Computed values

| formula | symmetry | method | remark | formation enthalpy [eV atom⁻¹] | expt. |
|---|---|---|---|---|---|
| α-ZrSi | Pnma | TM | doubtful: it includes the strain energy of another functional's geometry | -1.10 | formation enthalpy = -37 kcal/mol, or -0.802 eV/atom (FeB type, 298 K) |
| CsCuSe | Cmcm | r²SCAN | - | -0.80 | - |
| tetragonal KAgSe (potassium silver selenide) | P4/nmm, #129 | SG4 | - | -0.62 | - |
| cubic Li₃PSe₄ (lithium tetraselenophosphate) | P-43m, #215 | LDA | - | -0.73 | - |
| Ga2Al2PN3 | P3m1 | r²SCAN | - | -0.69 | - |
| cubic MgLaRh₄ intermetallic | F-43m, #216 | PET-OMAD-S (machine-learned potential) | - | -0.39 | - |
| orthorhombic Ba₂ZnSi (barium zinc silicide) | Amm2, #38 | PBEsol+D3(BJ) | doubtful: it includes the strain energy of another functional's geometry | -0.26 | - |
| hexagonal Hf₄AuGaN₂ (hafnium gold gallium nitride) | P-6m2, #187 | r²SCAN | - | -1.20 | - |
| monoclinic MgBeCd₄Se₂Te₄ | C2, #5 | OFR2 | - | -0.61 | - |
| In4NSb3 | Pmm2 | SevenNet-l3i5 (machine-learned potential) | - | 0.08 | - |
| orthorhombic CuInSTe | I2₁2₁2₁, #24 | r²SCAN | - | -0.46 | - |
| orthorhombic NbVRh₂Pt₂Zn₂ | C222, #21 | AM05 | - | -0.51 | - |
| rhombohedral KRuF₆ (potassium hexafluororuthenate(V)) | R-3, #148 | MS2 | doubtful: it includes the strain energy of another functional's geometry | -2.08 | - |
| tetragonal BaRu₂BGe₂ | P4/mmm, #123 | PBEsol | - | -0.43 | - |
| tetragonal Pt₅Au intermetallic | P4/mmm, #123 | HSE06 | doubtful: it includes the strain energy of another functional's geometry | 0.01 | - |
| orthorhombic TaMoAsP | Imm2, #44 | LDA | - | -0.68 | - |
| tetragonal YCuTl₅ intermetallic | P4/mmm, #123 | r²SCAN | - | -0.07 | - |
| Ca2YZn3 | P4/mmm | r²SCAN | - | -0.29 | - |
| monoclinic Fe₂CoPt₆Ni₃ intermetallic | C2/m, #12 | HSE06 | - | -0.50 | - |
| HfRuCu4 | F-43m | SOGGA11 | - | -0.06 | - |
| RbY2CsS4 | P-6m2 | PET-OMAD-S (machine-learned potential) | - | -1.92 | - |
| In2Ga2PSbAsN | Pm | r²SCAN | - | -0.15 | - |
| W2IrAg | Pmmm | r²SCAN | - | 0.28 | - |
| AgGa2BiSe2 | I-4m2 | r²SCAN | - | -0.28 | - |
| cubic ScAgZn₂ intermetallic | Fm-3m, #225 | r²SCAN-L | - | -0.25 | - |
| tetragonal Zr₄RhIn intermetallic | P4/mmm, #123 | vdW-DF3-opt2 | - | -0.40 | - |
| orthorhombic In₂Ga₃P₃TeSe₂ | Pmm2, #25 | LDA | - | -0.38 | - |
| SnTaNbO6 | Cm | revTPSS | doubtful: it includes the strain energy of another functional's geometry | -2.28 | - |
| CaTlInBr4 | Cm | HSE06 | - | -1.47 | - |
| monoclinic Ca₂Sc₂O₅ (calcium scandium oxide) | C2/m, #12 | WC | - | -3.54 | - |
| tetragonal SrSn₂ intermetallic | I4₁/amd, #141 | r²SCAN | - | -0.49 | - |
| tetragonal Cu₃Ir intermetallic | I4/mmm, #139 | TM | - | 0.16 | - |